Simulation summary

When NbMo [Pm-3m] is calculated with GGA-PBE, the C44 is 60.88 GPa, the Poisson's ratio νH in the Hill approximation is 0.334, the polycrystalline longitudinal elastic wave velocity vl is 5.892 km/s, the transverse sound velocity vt of the polycrystalline aggregate is 2.939 km/s and the Debye temperature (elastic) is 383.0 K. Measurements on Nb0.5Mo0.5 (alloy, bcc, Im-3m) find a Debye temperature of 380 K (calorimetric).